Computed values

Calculations on a Mo atom (in F6Mo; bonded to 6 F, and to O of the surface) of reacted MoF6 (turned into F6MoO (with O from the slab, on In and Zn)) on OH-terminated amorphous InGaZnO4 (6.9 OH nm⁻²) (coverage 0.86 per nm²) with r²SCAN+rVV10 (remark: one small patch, and a learned potential made the glass; the surface is metastable, as it has a lower form; other products may be lower) yield a shortest bond length Mo-F of 1.85 Å, a longest bond length Mo-F of 2.07 Å, a bond length Mo-O (to the surface) of 1.66 Å and a height above the adsorbate-free surface's top heavy atom of 1.2 Å.
Calculations on a Mo atom (in F5Mo; bonded to 5 F, and to Ir of the surface) of the adsorbed product of the step MoF6 → MoF5* + F* on bare Ir(111) (coverage 0.98 per nm²) with r²SCAN+rVV10 (remark: the product may have lower forms) yield a shortest bond length Mo-F of 1.84 Å, a longest bond length Mo-F of 2.16 Å, a bond length Mo-Ir (to the surface) of 2.32 Å and a height above the adsorbate-free surface's top heavy atom of 2.5 Å.
Calculations on a Mo atom (in F3Mo; bonded to 3 F, and to 3 O of the surface) of the adsorbed product of the step O-H* + (O)2MoF4* → (O)3MoF3* + HF (earlier: MoF6 binds at O-H and loses F as HF, then the grafted group loses F as HF to another O-H) on hydroxylated α-Al2O3(0001), with 15.3 bridging OH per nm² (coverage 0.73 per nm²) with r²SCAN+rVV10 (remark: the product may have lower forms) yield a shortest bond length Mo-F of 1.87 Å, a longest bond length Mo-F of 1.95 Å, a shortest bond length Mo-O (to the surface) of 1.82 Å, a longest bond length Mo-O (to the surface) of 1.86 Å and a height above the adsorbate-free surface's top heavy atom of 1.0 Å.